Calculations on Co7 Mo3 Nb2 Ti1 [R3m] with PW91 yield an electronic density of states near the Fermi level (within about 0.4 eV) of 1.244 states/eV per atom, a spin polarization ratio near the Fermi energy of -3.49 % and a highest spin moment of any atom of 0.839 Bohr magnetons.

Calculations on Ag3CuIn8 [C222] (-4.5% biaxial strain in the (001) plane, other dimensions held) with DFT (PBE) (remark: doubtful) yield an electronic density of states near the Fermi level (within about 0.4 eV) of 0.318 states/eV per atom and an energy relative to the unstrained structure of 47.55 meV per atom.

With LDA+SOC, we obtain for C7 Si4 Sn5 [P3m1] an electronic density of states near the Fermi level (within about 0.4 eV) of 0.278 states/eV per atom.

Calculations on CoAg3Cu2Sn6 [P-3m1] (+3% uniaxial strain along [11-20], other dimensions held) with r2SCAN+rVV10 yield an electronic density of states near the Fermi level (within about 0.4 eV) of 0.444 states/eV per atom.

With DFT (PBEsol), we obtain for C2 Mn1 Nb4 S4 [P2/m] (ε = +3% along [100], all other strain components zero) an electronic density of states near the Fermi level (within about 0.4 eV) of 0.465 states/eV per atom, a spin polarization ratio near the Fermi energy of -11.85 %, a highest spin moment of any atom of 1.909 Bohr magnetons, an energy relative to the unstrained structure of 9.805 meV per atom and an applied uniaxial stress (σ > 0 for tension) of 7.683 GPa.

Calculations on Ge1 Hf2 O8 Ta1 [Pmm2] with MS2 yield an electronic density of states near the Fermi level (within about 0.4 eV) of 0.173 states/eV per atom.

With GFN1-xTB (tight binding), we obtain for C1 Ge2 Si3 [Cm] ((010) biaxial strain, ε = +2%) an electronic density of states near the Fermi level (within about 0.4 eV) of 0.143 states/eV per atom, an energy relative to the unstrained structure of 9.113 meV per atom and a direction-averaged in-plane stress σ<sub>ip</sub> (positive for tension) of 3.832 GPa.

With PW91, we obtain for an isolated sheet of Te2 Ti1 an electronic density of states near the Fermi level (within about 0.4 eV) of 0.503 states/eV per atom.

Calculations on ordered Hf<sub>0.25</sub>Zr<sub>0.25</sub>Ti<sub>0.5</sub>Si<sub>2</sub> [Cm] with DFT (LDA) yield an electronic density of states near the Fermi level (within about 0.4 eV) of 0.285 states/eV per atom.

With DFT (LDA), we obtain for Ti5NbO10 [Amm2] an electronic density of states near the Fermi level (within about 0.4 eV) of 0.557 states/eV per atom.

With rev-vdW-DF2, we obtain for hexagonal CuSe an electronic density of states near the Fermi level (within about 0.4 eV) of 0.396 states/eV per atom.

With DFT (PBE), we obtain for Au3 Cu4 In1 Sn4 [P4mm] ((001) biaxial strain, ε = +1.6%) an electronic density of states near the Fermi level (within about 0.4 eV) of 0.337 states/eV per atom and a direction-averaged in-plane stress σ<sub>ip</sub> (positive for tension) of 1.588 GPa.

Calculations on Mo3 Re1 S8 [P-6m2] (+1% uniaxial strain parallel to [11-20]) with rev-vdW-DF2 yield an electronic density of states near the Fermi level (within about 0.4 eV) of 0.256 states/eV per atom.

Calculations on Co2 In5 Zr4 [P2/m] ((001) biaxial strain, ε = +1.5%) with DFT (PBE) yield an electronic density of states near the Fermi level (within about 0.4 eV) of 0.553 states/eV per atom, an energy relative to the unstrained structure of 4.550 meV per atom and a direction-averaged in-plane stress σ<sub>ip</sub> (positive for tension) of 2.257 GPa.

Calculations on Ga2 Ge3 Te6 [R3m] ((0001) biaxial strain, ε = +2%) with DFT (LDA) yield an electronic density of states near the Fermi level (within about 0.4 eV) of 0.342 states/eV per atom.

With DFT (PBEsol), we obtain for Ag6 Al3 Au5 [P3m1] (lattice fixed to that of Au<sub>5</sub>Ag<sub>6</sub>In<sub>3</sub>) an electronic density of states near the Fermi level (within about 0.4 eV) of 0.277 states/eV per atom.